According to HSE06+D3(BJ), a neutral Mo vacancy (next to 3 S and 3 Se) in MoVS3Se in P3m1 (36-atom cell, from the pure elements) (remark: doubtful: it includes the strain energy of another functional's geometry) has a defect formation energy of 7.0 eV.
According to GGA-PBEsol, a neutral Ni antisite on the Fe site (site 2 of 6) in Fe-Co-Pt-Ni compound Fe6CoPtNi4 in Cm, #8 (36-atom cell, from the pure elements) has a defect formation energy of 0.0 eV.
At the GGA-PBEsol level, a neutral missing Sb atom in titanium gallium antimonide (Ti5GaSb2) in I4/mcm, #140 (32-atom cell, from the pure elements) shows a defect formation energy of 4.0 eV.
According to MACE-MPA-0 (machine-learned potential), neutral interstitial N in calcium nickel ruthenium germanide (CaNiRuGe2) in I-4m2, #119 (25-atom cell, from the pure elements) has a defect formation energy of 0.7 eV.
According to HSE, the neutral Ba self-interstitial in Ba-La compound BaLa4 in I4/mmm, #139 (25-atom cell, La-rich) (remark: doubtful: it includes the strain energy of another functional's geometry) has a defect formation energy of 1.5 eV.
At the r2SCAN+rVV10 level, a neutral Si antisite on the Sn site (next to 4 Ge) in SnGe4Si in Pm, #6 (24-atom cell, from the pure elements) (remark: doubtful: it includes the strain energy of another functional's geometry) shows a defect formation energy of 0.0 eV.
At the GGA-PBEsol level, a neutral missing Y atom (site 2 of 2) in yttrium scandium gallium nitride (Y2Sc2GaN5) in R3m, #160 (30-atom cell, from the pure elements) (remark: doubtful) shows a defect formation energy of 8.7 eV.
At the r²SCAN level, a neutral Al antisite on the Mn site in Fe-Mn-Al compound FeMnAl2 in P4/mmm, #123 (32-atom cell, from the pure elements) (remark: doubtful: the cells may be in different spin or electronic states, so their differences needn't come from the stated change) shows a defect formation energy of -0.9 eV.
According to r2SCAN+D3(BJ)-ATM, neutral interstitial Li in Cd2BiAsO6 in Cmc21, #36 (40-atom cell, from the pure elements) has a defect formation energy of -0.3 eV.
At the PET-OMAD-S (machine-learned potential) level, a neutral Ga antisite on the Rh site (next to 4 Ga, 1 Ge and 8 Rh) in rhodium gallium germanide (Rh5Ga2Ge) in Pbam, #55 (32-atom cell, from the pure elements) shows a defect formation energy of -0.2 eV.
According to r²SCAN, a neutral Al antisite on the Sc site (site 1 of 4) in scandium aluminum nitride (Sc5Al3N8) in P4mm, #99 (32-atom cell, from the pure elements) has a defect formation energy of 2.1 eV.
At the GGA-PBEsol level, the neutral Cl self-interstitial in lithium barium indium chloride (LiBaInCl6) in P312, #149 (27-atom cell, from the pure elements) shows a defect formation energy of 0.7 eV.
According to PET-MAD-S 1.6 (machine-learned potential), a neutral missing Ta atom in tantalum titanium carbide (TaTi3C4) in Pm-3m, #221 (32-atom cell, from the pure elements) has a defect formation energy of 8.0 eV.
At the SCAN+rVV10 level, a neutral Ag interstitial in Ag2SnSiTe4 in Fmm2 (32-atom cell, from the pure elements) (remark: doubtful: it includes the strain energy of another functional's geometry) shows a defect formation energy of 1.0 eV.
At the SevenNet-0 (machine-learned potential) level, a neutral Si antisite on the Co site (next to 8 Co) in cobalt silicide (Co3Si) in Fm-3m, #225 (32-atom cell, Co-rich) shows a defect formation energy of -0.4 eV.
At the GGA-PBEsol level, a neutral missing Pd atom (site 3 of 4) in Cr-Pd-Cu compound CrPd9Cu2 in P4/mmm, #123 (48-atom cell, from the pure elements) (remark: not the ground state) shows a defect formation energy of 1.5 eV.
According to r²SCAN, a neutral missing Cs atom in cesium copper manganese chloride (Cs2CuMnCl6) in I4/mmm, #139 (30-atom cell, from the pure elements) (remark: doubtful) has a defect formation energy of 4.8 eV.
According to DFT-LDA, a neutral missing Zr atom (site 2 of 3) in zirconium titanium nickel silicide (Zr3Ti4NiSi8) in Pm, #6 (32-atom cell, from the pure elements) (remark: doubtful: it includes the strain energy of another functional's geometry) has a defect formation energy of 3.8 eV.
At the GGA-PBEsol level, a neutral Ga antisite on the Sb site (site 4 of 7) in indium gallium aluminum antimonide (In3Ga2Al2Sb7) in Cm, #8 (42-atom cell, from the pure elements) (remark: doubtful) shows a defect formation energy of 1.5 eV.
At the r²SCAN level, a neutral W antisite on the Mo site in W-Mo-Al compound WMoAl2 in P4mm, #99 (32-atom cell, from the pure elements) shows a defect formation energy of 0.3 eV.
At the HSE level, a neutral missing N atom in calcium nitride (Ca3N) in P63/mcm, #193 (24-atom cell, Ca-rich) (remark: doubtful: it includes the strain energy of another functional's geometry) shows a defect formation energy of 0.2 eV.
According to PET-OMat-S (machine-learned potential), a neutral Cr antisite on the Si site in chromium silicide (CrSi2) in Fddd, #70 (36-atom cell, Si-rich) has a defect formation energy of 2.0 eV.
At the r²SCAN level, neutral interstitial H in Mo-Ir-Co compound MoIr2Co in I4/mmm, #139 (32-atom cell, from the pure elements) shows a defect formation energy of 0.4 eV.
At the r²SCAN level, a neutral Ce vacancy (21-fold site) in CeNiB4 in I4/mmm (24-atom cell, from the pure elements) shows a defect formation energy of 5.0 eV.
At the PET-OMat-S (machine-learned potential) level, a neutral B antisite on the Ni site in lanthanum nickel gallium boride (LaNi3GaB) in P-31m, #162 (36-atom cell, from the pure elements) shows a defect formation energy of 2.1 eV.
According to BEEF-vdW, a neutral missing Au atom in palladium gold antimonide (Pd6AuSb2) in C2/m, #12 (36-atom cell, from the pure elements) (remark: doubtful: it includes the strain energy of another functional's geometry) has a defect formation energy of -0.3 eV.
According to AM05, neutral interstitial C in La3N2S in P-3m1, #164 (24-atom cell, from the pure elements) (remark: doubtful: it includes the strain energy of another functional's geometry) has a defect formation energy of 0.8 eV.
At the GGA-PBEsol level, a neutral missing Zr atom (14-fold site) in Zr-Rh-Cu compound Zr4RhCu3 in R-3m, #166 (32-atom cell, from the pure elements) (remark: doubtful: this method may have relaxed the cell to another structure than the given one) shows a defect formation energy of 2.2 eV.
At the HSE level, a neutral missing Cr atom in Ti-Cr-Rh compound Ti2CrRh in P4/mmm, #123 (32-atom cell, from the pure elements) (remark: doubtful: it includes the strain energy of another functional's geometry) shows a defect formation energy of 1.1 eV.
According to GGA-PBEsol, a neutral Mn-on-W antisite (site 1 of 2) in Mn3WO6 in R-3 (40-atom cell, from the pure elements) (remark: not the ground state) has a defect formation energy of 0.8 eV.
According to r²SCAN, a neutral Pt antisite on the La site in La-Pt-Ga-Al compound La2Pt4Ga3Al in P-4m2, #115 (30-atom cell, from the pure elements) has a defect formation energy of 3.4 eV.
According to GGA-PBEsol, a neutral Sn-on-Pd antisite (site 4 of 5) in Pd12Sn3Bi in P4/mmm (32-atom cell, from the pure elements) has a defect formation energy of 1.1 eV.